Formula; Space group; Case; experiment; Functional; Remark; Calculated band gap Eg [eV]
Ge6Si5C3; Cm; -; -; HSE06; doubtful; 0.25
VTi₂Si₃C₆; P3m1, No. 156; +2% uniaxial deformation along [112̄0]; -; HSE06; -; 0.00
Pb₃SSe₂; C2/c, No. 15; -; -; HSE06; -; 0.84
simple hexagonal Si; P6/mmm, No. 191; initial space group P6/mmm; Si (diamond, Fd-3m): band gap 1.14 eV; HSE06; -; 0.00
HfSb; Fm-3m; -; -; PBEsol; -; 0.00
YAg₂Ga₂; I4/mmm, No. 139; -; -; HSE12s; -; 0.00
SrMgO₂; Cmcm, No. 63; -; -; HSE06; -; 5.19
Ga6NP4As; P3m1; at 5 GPa; -; HSE06; doubtful: the run may have ended in a false, metastable or unconverged electronic or spin state; 0.16
Cd₃Zn₂Se₃Te₂; R3m, No. 160; under 2 GPa; -; PBEsol; -; 0.00
W₃Ir₂Ni; P4/mmm, No. 123; -; -; LDA; -; 0.00
Li₅MnPt₆; Immm, No. 71; alternating spin-up and spin-down (001) planes; -; HSE06; -; 0.00
HCl; Pnma, No. 62; -; -; HSEsol; -; 7.18
Ge₃SSe₃Te₂; P3m1, No. 156; -3.6% biaxial strain in (0001), no Poisson relaxation; -; HSE06+D3(BJ); -; 0.00
Mg2CdZnTe4; Cm; -1.5% uniaxial strain along [001]; -; TPSSh; -; 2.20
NaCdAsO4; I-4; -; -; HSEsol; -; 4.13
2H-PbI₂; -; -; band gap 2.3 eV; GW (G₀W₀@LDA); -; 3.24